Simulation summary

An O atom (bonded to 1 In, 1 Ga and 2 Zn; 3.35 Å from the defect) at interstitial H (charge -1; as a hydroxyl; nearest metals Ga at 2.4 Å, Ga at 2.5 Å, Zn at 2.5 Å, Ga at 2.6 Å and In at 2.7 Å) in melt-quenched amorphous InGaZnO4 (quench rate 3 K/ps) was studied in r2SCAN meta-GGA (remark: such values missed their lab check; a learned potential made the glass; metals trap two of the electrons, and in HSE06 such forms are almost never as stable as charge +1; includes a lasting rearrangement of the glass; the sign means little, as η is near 1), where its electric quadrupole coupling constant C_Q of the O-17 nucleus equals -2.23 MHz and its asymmetry parameter of the nuclear quadrupole interaction equals 0.92.